the gas-phase dissociative ionization e⁻ + P(iPr)3 → P(iPr)2⁺ + iPr + 2 e⁻ was studied in B2GP-PLYP-D3(BJ)//ωB97X-D3(BJ) (remark: not checked against measurements), where its thermodynamic threshold energy at 0 K equals 9.87 eV.